Simulation summary

μ-Nb6Co7 by AM05 → DOS within ~0.4 eV of EF 1.356 states/eV per atom, spin polarisation of the electronic states near the Fermi level -7.92 %, largest on-site spin moment 1.233 μ_B